Task: estimate the ωB97M-V//ωB97X-D3(BJ) result for the dissociation of ReOF4 into ReF4 and O in the gas phase (remark: not checked against measurements).
Answer: bond dissociation energy at 0 K 6.05 eV

Task: estimate the r2SCAN result for Ti at the Σ11 (113)[1-10] symmetric tilt grain boundary in fcc Cu (substituting for Cu 2.2 Å from the boundary plane, one solute atom per 0.85 nm²) (remark: this method missed its lab check).
Answer: segregation energy from a substitutional site in bulk Cu (negative if bound) -0.07 eV

Q: What does ωB97M-V/SMD//B3LYP-D4 give for the first transition state in the aqueous cleavage of the B-O bond of B(OH)2-OSi(OH)3 (a cluster model of borosilicate glass) by HF with acetic acid (3 further explicit waters, etchant at 1 mol/L, its parts already together, associative path; at this point: B-F forms)?
A: The B-O Wiberg bond order (bond to the leaving group) is 0.87, the intrinsic atomic orbital charge on the central B is 0.92 e, the intrinsic atomic orbital charge on the leaving O is -0.89 e and the B-F Wiberg bond order (forming bond) is 0.28.

Task: estimate the RPBE ΔSCF on r2SCAN+rVV10 geometries result for an N atom (bonded to 2 C and Sn, and to Ru of the surface; one of 2 alike) of intact adsorbed Sn(NMe2)4 on bare Ru(0001) (coverage 0.99 per nm²) (remark: its lab check passed, but had no case like this; partly dissociated, with a bond stretched by over 18%; at best metastable, as a reacted form is lower).
Answer: core-level N 1s binding energy (from the Fermi level, calibrated to one measured line) 397.65 eV